Calculated properties

At the evGW@r2SCAN level, Y$_{2}$ScAlO$_{6}$ [C2/m] shows a computed max. energy gap near E$_{F}$ of 6.634 eV and a computed energy gap between occupied and unoccupied states of 6.634 eV.
According to PET-MAD-S 1.6 (machine-learned potential), Hf substituting for Sr in SrMgAuAg [R3m] (1 in 13) has a substitution energy E$_{sub}$ of 1.71 eV.
At the PBEsol level, Gd incorporated on the Mo sublattice in C40 MoSi$_{2}$ (site fraction 1/9) (remark: doubtful) shows a total magnetic moment per cell of 7.138 Bohr magnetons and a highest spin magnetic moment among all atomic sites of 6.782 Bohr magnetons.
According to PBEsol, In incorporated on the Ti sublattice in ordered MgZr$_{0.5}$Ti$_{0.5}$O$_{3}$ [P4mm] (site fraction 1/4) has a substitution energy E$_{sub}$ of 7.28 eV.
According to r2SCAN, Ta incorporated on the Zr sublattice (next to 4 Mo and 9 Zr) in Zr$_{5}$Mo [P4/mmm] (site fraction 1/20) has a unit-cell edge length a of 3.343 Å, a c of 11.59 Å, a mean distance between the dopant and its 13 nearest neighbours of 3.073 Å and a ΔV/V (per-atom volumes) of -1.032 %.
According to r2SCAN, TiCoGeSi(100) [Pmn2$_{1}$] (3.8 Å slab) has a work function of 4.66 eV.
According to r2SCAN, the (010) surface of UAg2Tl2Se4 [C2/m] (6.3 Å film) has a total magnetic moment per atom of 0.07 μB/atom.
According to PBEsol, Co$_{2}$AuCuN [P4/mmm] has a density of states within about 0.4 eV of the Fermi energy of 0.840 states/eV per atom, a spin polarization near E$_{F}$ of -47.64 % and a highest spin magnetic moment among all atomic sites of 1.058 Bohr magnetons.
According to GAM, Sr$_{3}$Cu$_{2}$Zn$_{2}$Sb$_{4}$ [P$\bar{3}$m1] has a computed energy gap between occupied and unoccupied states of 0.000 eV.
According to PBEsol, FeIr$_{2}$Rh [I4/mmm] has a B$_{0}$ of 296 GPa.
According to TM, a neutral La monovacancy in LaRuNAs [P4/nmm] (32-site supercell) has a density of states within about 0.4 eV of the Fermi energy of 0.408 states/eV per atom.
According to PBEsol, S incorporated on the Te sublattice (site 2 of 3) in Cd$_{2}$ZnTe$_{3}$ [Cc] (site fraction 1/18) has a substitution energy E$_{sub}$ of -0.43 eV.
According to r2SCAN, W incorporated on the Pu sublattice in fcc PuH$_{2}$ (site fraction 1/8) (remark: not the ground state) has a substitution energy E$_{sub}$ of 3.42 eV.
According to HSE06@PBE, Cd$_{6}$S$_{5}$Te(100) [C2] (18.9 Å slab) has a conduction band minimum below the vacuum level of 4.34 eV.
At the r2SCAN level, Cu incorporated on the Ag sublattice in chalcopyrite AgGaSe$_{2}$ (site fraction 1/10) shows a substitution energy E$_{sub}$ of 0.01 eV.
According to rVV10, a neutral Mo-on-S antisite defect (site 3 of 5) in Mo$_{3}$S$_{5}$Se [P3m1] (36-atom cell, chemical potentials of the pure elements) has a formation energy E$_{f}$ of 5.10 eV.
At the Stillinger-Weber (force field) level, ordered ZnS$_{0.75}$Te$_{0.25}$ [I$\bar{4}$2m] shows a B$_{0}$ of 85 GPa.
According to HSE06, CaIr$_{4}$Si$_{2}$(001) [P4$_{2}$/mnm] (7.6 Å slab) has a density of states within about 0.2 eV of the Fermi energy of 0.484 states/eV per atom.
According to PBEsol, Hf incorporated on the Pd sublattice in delafossite PdCoO$_{2}$ [R$\bar{3}$m] (site fraction 1/7) has a density of states within about 0.4 eV of the Fermi energy of 0.295 states/eV per atom.
According to HSE06, Lu$_{3}$NiGa$_{2}$InGe$_{2}$ [Amm2] has a density of states within about 0.4 eV of the Fermi energy of 0.311 states/eV per atom.
According to HSE06, Pt$_{3}$Sn$_{4}$ [R$\bar{3}$m] has a density of states within about 0.4 eV of the Fermi energy of 0.265 states/eV per atom.
At the optB88-vdW level, a (10$\bar{1}$0)-oriented film of Na$_{3}$Ba$_{3}$As$_{2}$Bi (~7 Å thick, indexed on the ordered crystal's axes, outermost Ba replaced by Sr) shows an ionization energy of 2.80 eV.
At the CAM-B3LYP level, KSnF$_{3}$ [P2$_{1}$/m] (remark: doubtful: it relaxed to a cell whose proportions differ from the given one's by over 8%) shows a computed max. energy gap near E$_{F}$ of 7.562 eV and a computed energy gap between occupied and unoccupied states of 7.562 eV.
According to optB88-vdW, a neutral Y-on-Bi antisite defect (site 2 of 4) in Y$_{4}$Rh$_{3}$Bi$_{8}$ [P$\bar{4}$m2] (30-atom cell, chemical potentials of the pure elements) (remark: doubtful: it includes the strain energy of another functional's geometry) has a formation energy E$_{f}$ of -0.52 eV.
According to HISS, La$_{2}$RuNi$_{3}$Si$_{4}$ [P$\bar{4}$m2] has an elastic modulus C$_{33}$ of 177.1 GPa, an elastic modulus C$_{44}$ of 109.0 GPa and a ν$_{H}$ of 0.236.
At the mBEEF level, ordered LaSe$_{0.8}$S$_{0.2}$(110) [I4/mmm] (12.0 Å slab) (remark: doubtful: it includes the strain energy of another functional's geometry) shows a surface energy σ of 0.46 J m-2.
At the HISS level, CuBSSe(010) [Cc] (14.4 Å slab) shows an ionization energy of 6.24 eV.
At the PBEsol level, P incorporated on the Se sublattice (next to 3 Cu and 1 Ti) in TiCu$_{6}$GeSe$_{8}$ [I$\bar{4}$m2] (site fraction 1/16) shows a density of states within about 0.4 eV of the Fermi energy of 0.545 states/eV per atom.
According to PBEsol, LiO [P-6m2] has an elastic modulus C$_{44}$ of 10.29 GPa and a ν$_{H}$ of 0.301.
At the r2SCAN level, Ni incorporated on the Au sublattice in MgYAuCu [F$\bar{4}$3m] (site fraction 1/8) shows a density of states within about 0.4 eV of the Fermi energy of 0.579 states/eV per atom.
According to HSE06, I incorporated on the Te sublattice in ordered PbS$_{0.5}$Se$_{0.25}$Te$_{0.25}$ [P$\bar{1}$] (site fraction 1/4) has a computed max. energy gap near E$_{F}$ of 0.815 eV and a computed energy gap between occupied and unoccupied states of 0.000 eV.
At the r2SCAN+rVV10 level, Ge$_{3}$Te$_{4}$ [R$\bar{3}$m] shows a volume per atom of 27.4 Å³ per atom.